SrRu2Te5 (space group P21/c) was studied in r2SCAN, where its mass per unit volume equals 7.12 g/cc, its energy above the lowest-energy combination of other phases equals 53 meV/atom and its cohesive energy per atom equals 3.97 eV/atom.
Within r2SCAN, ScBO3 (space group Cmcm) is found to have a mass per unit volume of 3.30 g/cc, an energy above the lowest-energy combination of other phases of 34 meV/atom and a cohesive energy per atom of 6.99 eV/atom. Measurements on ScBO3 (calcite type, R-3c) find a density of 3.45 g/cm³.
MgHfZn2 (space group R3m) was studied in r2SCAN, where its mass per unit volume equals 7.79 g/cc, its energy above the lowest-energy combination of other phases equals 23 meV/atom, its cohesive energy per atom equals 2.95 eV/atom and its N(E_F) equals 0.41 per eV per atom.
manganese carbodiimide (space group R-3m) was studied in r2SCAN, where its mass per unit volume equals 3.46 g/cc, its energy above the lowest-energy combination of other phases equals 6 meV/atom and its cohesive energy per atom equals 5.41 eV/atom.
GeS4 (space group P21) was studied in r2SCAN+rVV10, where its mass per unit volume equals 2.72 g/cc, its energy above the lowest-energy combination of other phases equals 31 meV/atom and its cohesive energy per atom equals 3.48 eV/atom.
Cu2Ni4Se5 (space group P63/mmc) was studied in r2SCAN+rVV10, where its mass per unit volume equals 7.18 g/cc and its cohesive energy per atom equals 4.04 eV/atom.
NbAsS5 (space group P-1) was studied in r2SCAN+rVV10, where its mass per unit volume equals 3.43 g/cc, its energy above the lowest-energy combination of other phases equals 46 meV/atom and its cohesive energy per atom equals 4.17 eV/atom.
RbInGeCl6 (space group Pc) was studied in r2SCAN, where its mass per unit volume equals 2.89 g/cc, its energy above the lowest-energy combination of other phases equals 79 meV/atom and its cohesive energy per atom equals 3.03 eV/atom.
Mn6Fe2W3O18 (space group P1) was studied in r2SCAN+U, where its mass per unit volume equals 6.37 g/cc and its energy above the lowest-energy combination of other phases equals 42 meV/atom.
Within r2SCAN+rVV10, RhSiSe3Cl (space group R-3) is found to have a mass per unit volume of 4.58 g/cc, an energy above the lowest-energy combination of other phases of 72 meV/atom and a cohesive energy per atom of 4.01 eV/atom.
La3Hf4N3 (space group P3) was studied in r2SCAN, where its mass per unit volume equals 9.60 g/cc, its energy above the lowest-energy combination of other phases equals 48 meV/atom, its cohesive energy per atom equals 6.30 eV/atom and its N(E_F) equals 0.48 per eV per atom.
ZnAl2B2ON4 (space group P21) was studied in r2SCAN, where its mass per unit volume equals 3.28 g/cc, its energy above the lowest-energy combination of other phases equals 111 meV/atom and its cohesive energy per atom equals 5.75 eV/atom.